{"compound": "orthorhombic CsSc(SeO3)2", "space_group": "No. 62", "method": "G₀W₀@r2SCAN, before the exciton", "theoretical band gap by G0W0, before the exciton [eV]": 7.13}